## monoclinic HfO2(-111) hydroxylated to 2.3 bridged and 2.3 terminal OH groups/nm², S atom (bonded to O and Cl, and to O of the surface; accepting an H bond from O) of intact adsorbed SOCl2, surface coverage 0.76 nm⁻²
r2SCAN ΔSCF on r2SCAN+rVV10 geometries results
remark: not checked against measurements; partly dissociated, with a bond stretched by over 18%; at best metastable, as a reacted form is lower; less sure, as electrons probably drifted into a level that the hole pulls down
ΔBE(S 2p3/2) vs. S bonded to O and 2 Cl in SOCl2(g): -2.43 eV
final-state (screening) contribution to the S 2p3/2 binding-energy shift relative to S bonded to O and 2 Cl in gaseous SOCl2: -1.65 eV